DFT results

1. CH3O-covered Co(0001), 0.85 nm² cell: rev-vdW-DF2 (remark: a forced packing, past saturation) work function Φ at 11.8 nm⁻² 3.40 eV, mean atoms-in-molecules (Bader) net charge per adsorbate at 11.8 per square nanometre -0.55 e
2. an adlayer of PhEt on Mo(110), 1.75 nm² cell, PhEt: ethylbenzene: rev-vdW-DF2 (remark: at best metastable in rev-vdW-DF2; a forced packing, past saturation) work function Φ at 3.4 nm⁻² 3.18 eV, mean atoms-in-molecules (Bader) net charge per adsorbate at 3.4 per square nanometre -0.91 e
3. surface-bound SiCl on the Ni-terminated (100) plane of delta-phase Ni2Si (unit-cell axes b < a < c), 1.05 nm² cell: rev-vdW-DF2 work function Φ at 1.0 nm⁻² 5.28 eV, mean atoms-in-molecules (Bader) net charge per adsorbate at 1.0 per square nanometre 0.10 e, work function Φ at 5.7 nm⁻² 5.45 eV, mean atoms-in-molecules (Bader) net charge per adsorbate at 5.7 per square nanometre 0.32 e, work function Φ at 7.6 nm⁻² 5.48 eV, mean atoms-in-molecules (Bader) net charge per adsorbate at 7.6 per square nanometre 0.30 e
4. TiN(100), starting from the clean surface, with 1.4 N per nm² each exchanged for 3 F, 0.71 nm² cell: RPBE//r²SCAN+rVV10 φ 4.12 eV, ΔΦ relative to the unmodified surface 1.49 eV
5. single Y atom on free-standing graphene with a one-ring six-atom hole, where it lands, in a periodic sheet of 66 atoms: r²SCAN+rVV10 work function of the atom-bearing side 4.78 eV
6. tetragonal CuAl2 in I4/mcm, No. 140, freestanding nanowire (growth direction [001], diameter 0.96 nm), 24 atoms per repeat, as Al16Cu8: RPBE on rescaled r²SCAN geometries (remark: this method missed its lab check on elements' work functions; partly reconstructed from the ideal cut) WF 4.22 eV
7. atomic F adlayer on Cu(111), 0.9 nm² cell: rev-vdW-DF2 work function Φ at 8.9 nm⁻² 7.08 eV, mean atoms-in-molecules (Bader) net charge per adsorbate at 8.9 per square nanometre -0.65 e, work function Φ at 11.1 nm⁻² 7.68 eV, mean atoms-in-molecules (Bader) net charge per adsorbate at 11.1 per square nanometre -0.63 e, work function Φ at 13.3 nm⁻² 8.25 eV, mean atoms-in-molecules (Bader) net charge per adsorbate at 13.3 per square nanometre -0.62 e
8. NH3-covered Ru(0001), 1.02 nm² cell: rev-vdW-DF2 work function Φ at 1.0 nm⁻² 4.46 eV, mean atoms-in-molecules (Bader) net charge per adsorbate at 1.0 per square nanometre 0.13 e, work function Φ at 2.0 nm⁻² 3.79 eV, mean atoms-in-molecules (Bader) net charge per adsorbate at 2.0 per square nanometre 0.11 e, work function Φ at 2.9 nm⁻² 3.31 eV, mean atoms-in-molecules (Bader) net charge per adsorbate at 2.9 per square nanometre 0.08 e